DFT results

formula, case, functional, shortest bond from adsorbate C to surface Ir [Å]
aniline inhibitor adsorbed on uncovered Ir(111), 0.98 intact molecules per nm², vdW-DF2, 2.24